Calculated properties

C₄H₂N₄S₄ in C2/c by HSE06+D3 (remark: doubtful) => orientationally averaged effective hole mass (harmonic average) 4.023 mₑ
PbSbF5 in Cc by HSE06 (remark: doubtful: it includes the strain energy of another functional's geometry) => heat of formation -2.39 eV per atom
Sr₂YO₃ in P-3m1, P-3m1 order with 17% unlike pairs by SevenNet-l3i5 (machine-learned potential) => Debye temperature derived from elastic moduli 386.5 K
Ba₄Pt in Pm-3m, +0.75% biaxial strain in the (001) plane by PET-MAD-S 1.6 (machine-learned potential) => energy difference ΔE with respect to the unstrained lattice 0.603 meV/atom, half-trace of the in-plane stress tensor (compression negative) 0.261 GPa
ZrTi₇S₈ in P-6m2 by GFN1-xTB (tight binding) => theoretical energy band gap 0.00 eV
C₄H₁₆Cl₆N₂Pt in Immm, at 8 GPa by HSE06+D3 => theoretical minimum direct energy gap 3.272 eV
Si₂CN₄ in Aea2, -3% biaxial strain in the (010) plane by PBEsol (remark: doubtful) => orientationally averaged effective hole mass (harmonic average) 2.063 mₑ
PTlF₆ in R-3 by r2SCAN (remark: doubtful) => electron effective mass m* 0.77 mₑ
Ag₂BiSbO₄ in C2, on the lattice of K2BiSbO4 by r2SCAN (remark: without LO-TO splitting) => highest Γ-point phonon frequency 630 cm^-1
Pd5ZnBi in P4/mmm, +3% biaxial strain in the (001) plane, other dimensions held by r²SCAN+rVV10 => theoretical energy band gap 0.00 eV
Pt3Cu5 in I-4m2 by BEEF-vdW => heat of formation -0.14 eV per atom
CuCd₂InS₄ in Cm by HSE06 => theoretical energy band gap 1.13 eV
LaZnGe in P6₃/mmc by SevenNet-l3i5 (machine-learned potential) (remark: without LO-TO splitting) => highest Γ-point phonon frequency 209 cm^-1
LaOs2Zn2C in P4/mmm by r2SCAN => density of states within about 0.2 eV of the Fermi energy 0.531 states/eV per atom, arithmetic mean of the Voigt and Reuss shear moduli 100.2 GPa, E_VRH 252.6 GPa, single-crystal elastic constant C11 394.3 GPa, single-crystal elastic constant C12 110.6 GPa, single-crystal elastic constant C13 91.85 GPa
YZr₄TiGe₄ in P4/m by SevenNet-l3i5 (machine-learned potential) => heat of formation -0.76 eV per atom
potassium tantalum oxide in Pm-3m, +0.5% biaxial strain in the (110) plane by PBEsol (remark: doubtful) => orientationally averaged effective hole mass (harmonic average) 1.460 mₑ
Hf6AlGa in P-6m2 by LDA (remark: doubtful: it includes the strain energy of another functional's geometry) => heat of formation -0.24 eV per atom
NiAg7 in I4/mmm by MACE-MPA-0 (machine-learned potential) => wavenumber of the lowest-lying optical phonon at the Brillouin zone centre (negative if imaginary) 74.60 cm^-1
Na₂MnSnSe₄ in I-4, +2.4% uniaxial strain along [001] by PET-OMat-S (machine-learned potential) (remark: doubtful: it relaxed to a cell whose proportions differ from the given one's by over 8%) => energy difference ΔE with respect to the unstrained lattice 0.241 meV/atom, uniaxial stress (tension positive) 0.113 GPa
Ti₂CuAl₂ in I4mm, -2% biaxial strain in the (001) plane by PET-MAD-S 1.6 (machine-learned potential) => V/N 14.7 Å³/atom
CrNbF₆ in P4/mmm, spins ferromagnetic by LDA => net magnetization 0.25 μB/atom
CaMg₅GaSn in C2/c by HSE06 => density of states within about 0.4 eV of the Fermi energy 0.298 states/eV per atom
GeBi2Te4 in R-3m, -1% biaxial strain in the (10-10) plane by GFN1-xTB (tight binding) => energy difference ΔE with respect to the unstrained lattice 1.164 meV/atom, half-trace of the in-plane stress tensor (compression negative) -0.654 GPa
LiErNiSn in F-43m by PBEsol => calculated density 8.664 g/cc, mean nearest-neighbor separation 2.797 Å, length of lattice vector a 6.460 Å, average distance from the Er site to its 8 nearest neighbors 2.797 Å